Simulation summary

With SOGGA, we obtain for Cs2SrMnBr6 [#164] (remark: doubtful: it includes the strain energy of another functional's geometry) a heat of formation of -1.68 eV/atom. With HSE06 hybrid DFT, we obtain for Hg2SiGeO6 [#148] a heat of formation of -1.25 eV/atom. With r2SCAN meta-GGA, we obtain for HfAgZn [#107] a heat of formation of -0.06 eV/atom. Calculations on KAlSe2 [C2/c] with DFT-LDA (remark: doubtful: it includes the strain energy of another functional's geometry) yield a heat of formation of -1.10 eV/atom. With DFT-LDA, we obtain for CsHgBrICl [#11] (remark: doubtful: it includes the strain energy of another functional's geometry) a heat of formation of -1.25 eV/atom. With PET-OMat-S (machine-learned potential), we obtain for MgNb2Ir2 [#127] a heat of formation of -0.39 eV/atom. Calculations on MoCu5 [#155] with r2SCAN meta-GGA (remark: doubtful: it includes the strain energy of another functional's geometry) yield a heat of formation of 0.32 eV/atom. With HSE06 hybrid DFT, we obtain for Ba2WO5 [Pnma] (remark: doubtful: it includes the strain energy of another functional's geometry) a heat of formation of -2.77 eV/atom. With DFT (PBEsol), we obtain for Hf2AgCu [P4mm] a heat of formation of -0.14 eV/atom. With PBEsol+D3, we obtain for Li4SnPbS4Se2 [#8] (remark: doubtful: it includes the strain energy of another functional's geometry) a heat of formation of -0.85 eV/atom. With r2SCAN+rVV10, we obtain for Ta2RuSi2 [#12] a heat of formation of -0.59 eV/atom. With HSE06 hybrid DFT, we obtain for Mo4Rh5Zn [#123] (remark: doubtful: it includes the strain energy of another functional's geometry) a heat of formation of -0.30 eV/atom. Calculations on Ba4Sr3CaTe8 [R-3m] with DFT (PBEsol) yield a heat of formation of -1.74 eV/atom. Calculations on Cs2AgPbBr3Cl3 [#42] with r2SCAN meta-GGA yield a heat of formation of -1.48 eV/atom. With r2SCAN meta-GGA, we obtain for TiTaNbMo6 [#149] a heat of formation of -0.11 eV/atom. With DFT (PBEsol), we obtain for Mn4CoAl5 [#123] a heat of formation of -0.31 eV/atom.